First-principles data

Calculations on the C interstitial in TiN (titanium(III) nitride) in Fm-3m, cubic (another low site, C takes a site of N and pushes that atom out, C next to 1 N, host N displaced off the lattice sites, 0.44 Å from the nearest ideal N site) with r2SCAN yield a shortest carbon-nitrogen distance of 1.32 Å.